Q: What does PBEsol on HSE06 geometries give for Pt on Ga's site in wurtzite GaN in P63mc (charge 0, spin 3/2, about C3v symmetry, nucleus: Ga with 4 N at 1.93 to 1.95 Å, 3.2 Å from the atom with the most spin, mean of 3 alike) (remark: the isotropic part lacks core polarization)?
A: The A_iso(⁶⁹Ga) is 2.69 MHz and the ⁶⁹Ga anisotropic hyperfine parameter b (A∥ = a + 2b) is 1.15 MHz.